L10 PdCd by PBE => ρ 10.41 g cm⁻³, E_hull (compound itself excluded from the hull) -109 meV/atom, cohesion energy 2.64 eV per atom, density of states at the Fermi level 0.25 per eV per atom
BaYGa4 in P6/mmm by PBE => formation energy -0.56 eV per atom
double perovskite Ba₂MgTeO₆ by r²SCAN => net magnetization 0.00 μB per atom
GaAs:Mg (N_Mg = 10^16.6 cm⁻³, T_growth = 700 °C, anion share = 0.5) by HSE (33% exact exchange) with PBEsol spin-orbit shift => acceptor ionisation energy 0.0209 eV
TaS₂Cl₂ in P1̄ by r2SCAN+rVV10 => volume 21.9 A^3/atom
HgTaSeS in P3m1 by r2SCAN+rVV10 (remark: the magnetic order is undecided) => largest atom-resolved magnetic moment 0.09 Bohr magnetons, magnetization 0.03 T, magnitude of the spin polarisation P at the Fermi energy 25 %, energy of the lowest non-ferromagnetic order relative to the ferromagnetic state 1.6 meV per magnetic atom
CsPd3Pb5 in P6/mmm by r2SCAN+rVV10 => formation energy -0.24 eV per atom
CaNd₈S₉F₈ in I4mm by r²SCAN => ρ 5.56 g cm⁻³, E_hull (compound itself excluded from the hull) 33 meV/atom, density of states at the Fermi level 0.01 per eV per atom
LaLu₇Ir₈ in P4/mmm by r²SCAN => ρ 15.81 g cm⁻³, E_hull (compound itself excluded from the hull) 33 meV/atom, cohesion energy 6.66 eV per atom, density of states at the Fermi level 0.28 per eV per atom
SiC: 4H-SiC with 3 C added, in charge state +1, structure 598f6d by our DFT code (PBEsol) => energy referenced to the starting point -1.62 eV
TaSeS in P3m1 by rev-vdW-DF2 => formation energy -0.94 eV per atom
⅔ F + ⅓ H on diamond (111) at −1% strain by our DFT code (r2SCAN) => IE 6.61 eV, electron affinity χs 2.22 eV
BaLaAu(101̄2) surface in P6₃/mmc by r2SCAN+rVV10 => electron work function 2.41 eV
ordered In₀.₂₅Ga₀.₇₅Se in P3m1 by r2SCAN+rVV10 => ρ 5.18 g cm⁻³, E_hull (compound itself excluded from the hull) 19 meV/atom, cohesion energy 3.47 eV per atom
Au₂RhO₂ in P3̄m1 by the learned potential PET-MAD, at its own relaxed structure and not DFT's => MLIP-relaxed volume 13.78 A^3/atom, formation energy ΔEf with structures relaxed and evaluated by a machine-learned interatomic potential -0.462 eV per atom, ML-potential decomposition energy (negative if stable, all structures relaxed with the same potential) 106 meV/atom
Ta-doped Ru Σ7(213̄0) GB by VASP (PBEsol) => interfacial separation energy 5.93 J/m^2, embrittling potency of the solute -0.366 eV per solute, weakest-bound solute segregation energy -1.29 eV, GB expansion δz 0.781 Å
CdI in P-3m1 by DD-r2SCANH with spin-orbit coupling => calculated band gap 3.06 eV
Pr₂ZnTiO₆ in R3̄ by r²SCAN (remark: 4f moments left out) => net magnetization 0.00 μB per atom
Mg₂PtSi in P6₃/mmc by r²SCAN => ρ 6.69 g cm⁻³, cohesion energy 4.11 eV per atom, density of states at the Fermi level 0.203 per eV per atom
TbMgPt in P-62m by r²SCAN => ρ 9.87 g cm⁻³, E_hull (compound itself excluded from the hull) -51 meV/atom, density of states at the Fermi level 0.77 per eV per atom
Ba3Mo2O9 in P63/mmc, ion: Cu, by: interstitial, directions: 1 by r2SCAN (on a learned potential's structures, which DFT didn't relax again where its forces were small, with any size correction from that potential's own relaxations) => Cu interstitial migration energy Em 1.77 eV
Zr2ON2 in C2/m by r²SCAN => calculated minimum direct band gap 2.42 eV
YGaSe₂ in R3̄m, neutral selenium vacancy defect by r2SCAN+rVV10 => net magnetic moment of the vacancy supercell relative to the pristine supercell 0.00 Bohr magnetons
Mo₅N₆(101̄2) surface in P6₃/mcm by r²SCAN => specific surface energy 2.59 J/m^2
MoB₂P₄(101̄0) surface in P6₃/mmc by r²SCAN => electron work function 4.68 eV
CaMgS2 in R-3m by r²SCAN => formation energy -2.04 eV per atom
ZrSe₃ in P2₁/m by r2SCAN+rVV10 => calculated minimum direct band gap 0.90 eV
EuBe₂As₂ in P3̄m1 by r2SCAN+rVV10 => net magnetization 1.40 μB per atom
MoNiAs in Pnma by r²SCAN => formation energy -0.17 eV per atom
AlIn3P2As2 on AlGa3As4 at −0.5% strain, anion first by our DFT code (PBE) (remark: positive if it keeps its carrier in the second material) => conduction band edge offset -0.113 eV
CaV₂O₆ in C2/m by HSE06 => calculated band gap 4.44 eV
CuBr-IV(001) surface by HSE06, with the vacuum from r2SCAN+rVV10 => ionisation potential at the HSE06 level 6.17 eV, electron affinity χ calculated with HSE06 3.63 eV